When an O atom (bonded to 1 In, 1 Ga and 2 Zn; 3.13 Å from the defect) at an O vacancy (charge +2; the missing O was bonded to 1 In, 1 Ga and 1 Zn; nearest metals Ga at 2.3 Å, Zn at 2.4 Å, In at 2.5 Å, Ga at 2.7 Å and Zn at 3.2 Å) in amorphous In-Ga-Zn oxide (In:Ga:Zn = 1:3:6) is calculated with r²SCAN (remark: such values missed their lab check; a learned potential made the glass), the oxygen-17 quadrupolar coupling C_Q is -3.55 MHz and the electric-field-gradient (EFG) asymmetry η is 0.88.